Computed values

compound, symmetry, case, method, remark, result
ZnBa2O3, C2/c, "sulfur at the oxygen position (site 3 of 4), 1 out of 12", AM05, -, theoretical largest energy gap near the Fermi level 2.868 eV; theoretical electronic gap between occupied and empty levels 2.868 eV
AlNaPH, P63mc, "neutral copper interstitial, 72-atom supercell", DFT-HSE06, "doubtful: the k-mesh, or the interpolation on it, may be too coarse", theoretical largest energy gap near the Fermi level 2.733 eV